Calculated properties

formula & symmetry & case & method & remark & result & experiment \\
\hline
Ba4Mg2AsO5 & P1 & far pair & LDA & doubtful: it includes the strain energy of another functional's geometry & pair interaction energy (negative = attractive) -3.347 eV & - \\
YRuSi & P4/nmm & neutral Va$_{Si}$ center, pure-element reservoirs, 24-atom supercell & MACE-MPA-0 (machine-learned potential) & - & defect formation enthalpy ΔH$_{f}$ 3.55 eV & - \\
TaPd$_{2}$ (100) surface & Immm & d$_{slab}$ = 4.3 Å & HSE06 & doubtful: it includes the strain energy of another functional's geometry & surface energy 2.29 J m-2 & - \\
Co3Ni2Cu5 & P3m1 & - & HSE06 & - & density of states N(E) averaged over approximately E$_{F}$ ± 0.4 eV 0.404 states/eV per atom; degree of spin polarisation around E$_{F}$ -43.81 %; largest on-site spin moment 2.130 μ_B & - \\
coesite (SiO$_{2}$) & - & - & r²SCAN+rVV10 & doubtful: it includes the strain energy of another functional's geometry & enthalpy of formation -3.05 eV/atom & formation enthalpy = -907.6 kJ/mol (coesite, 298 K) \\
Ba2Pb & Pnma & (001) surface, 21.2 Å film & PBEsol & - & vacuum work function 2.84 eV & - \\
CuIn$_{4}$AlSe$_{8}$ & P$\bar{4}$2m & - & AM05 & doubtful: it includes the strain energy of another functional's geometry & enthalpy of formation -0.52 eV/atom & - \\
Ir$_{5}$Pd & P$\bar{3}$m1 & Pt$_{Pd}$ center, dopant: Pt, 25% & PBEsol & - & density of states N(E) averaged over approximately E$_{F}$ ± 0.4 eV 1.019 states/eV per atom & - \\
LiNbSO & C2/m & - & HSE06 & doubtful: the cells may differ in a second way, such as a distortion that only some of them made, so their differences needn't come from the stated change & calculated band gap 1.21 eV & - \\
TiNbMo$_{6}$ & Amm2 & neutral Ti$_{Mo}$ center (site 1 of 4), pure-element reservoirs, 32-atom supercell & OFR2 & doubtful: it includes the strain energy of another functional's geometry & defect formation enthalpy ΔH$_{f}$ -0.02 eV & - \\
delta-Cr & - & Li$_{Cr}$ center (14-fold site), 1 out of 32 & r²SCAN-L & doubtful: it includes the strain energy of another functional's geometry & substitutional energy 2.08 eV & - \\
Cd2GeSe4 & I-42m & - & PBEsol & doubtful & hole conductivity effective mass (directional harmonic mean) 0.301 m_e & - \\
CdAs2 & I4122 & Cr substituting for Cd, 1 in 16 & r²SCAN & - & substitutional energy 0.85 eV & - \\
Cd2Hg2SSe3 & P3m1 & (11-20) surface, 8.6 Å film & HISS & - & electron affinity (EA) 4.27 eV & - \\
Ti$_{2}$Ag & I4/mmm & Na$_{Ag}$ center, 1 out of 9 & PET-OMat-S (machine-learned potential) & - & substitutional energy 1.63 eV & - \\
Mg$_{2}$Pd$_{5}$Ag$_{4}$Au & Cm & - & r²SCAN & - & enthalpy of formation -0.30 eV/atom & - \\
Hf5Se4 & I4/m & (110) surface, 14.6 Å film & PET-MAD-S 1.6 (machine-learned potential) & - & surface energy 0.71 J m-2 & - \\
Fe$_{5}$Ge$_{3}$ & P6$_{3}$/mcm & In$_{Ge}$ center, 1 out of 12 & HSE06 & - & density of states N(E) averaged over approximately E$_{F}$ ± 0.4 eV 0.267 states/eV per atom; degree of spin polarisation around E$_{F}$ -7.07 %; largest on-site spin moment 3.268 μ_B & - \\
ZrPtGa$_{2}$ & Pnma & neutral Pt$_{Zr}$ center, 32 atoms per supercell & r²SCAN & - & density of states N(E) averaged over approximately E$_{F}$ ± 0.4 eV 0.320 states/eV per atom & - \\
RuCo & P3m1 & Ir$_{Co}$ center (site 3 of 5), dopant: Ir, 20% & PBEsol+SOC & - & density of states N(E) averaged over approximately E$_{F}$ ± 0.4 eV 1.121 states/eV per atom; total magnetic moment per cell 5.171 μ_B; largest on-site spin moment 1.507 μ_B; largest orbital moment magnitude on any atom 0.084 μ_B & - \\
Ti$_{2}$CuAl$_{3}$ & P3m1 & Pt$_{Cu}$ center, 1 out of 4 & r²SCAN & - & unit-cell edge length a 2.848 angstrom; cell length c 13.25 angstrom; average distance from the impurity site to the 12 nearest atoms 2.761 angstrom; ΔV/V (per-atom volumes) 0.588 % & - \\
Au$_{2}$GeSb (11$\bar{2}$0) surface & R$\bar{3}$m & d$_{slab}$ = 4.0 Å & HISS & - & calculated band gap 0.00 eV & - \\
CaLaPd$_{2}$As$_{2}$ & P$\bar{3}$m1 & - & PET-OMat-S (machine-learned potential) & - & shear modulus (VRH average) 26.93 GPa; Hill Young's modulus E$_{H}$ 72.16 GPa; elastic tensor component C$_{11}$ 144.2 GPa; elastic tensor component C$_{12}$ 94.23 GPa; elastic tensor component C$_{13}$ 42.86 GPa; elastic tensor component C$_{33}$ 82.71 GPa & - \\
Al2Si2O7 & P21/c & - & HSE06 & - & atomic volume 10.4 A^3/atom & - \\